Computed values

Q: What does DFT-r2SCAN give for BMg3N3 in P6_3/m?
A: The εs is 12.

Task: estimate the r2SCAN+rVV10 result for AsNaSr in P-62m (at 300 K).
Answer: 100 × F_cubic/F_harmonic at classical thermal displacements 18, percent of heat-carrying phonon scattering due to four-phonon processes 9 and percentage contribution of tunneling to thermal conductivity 5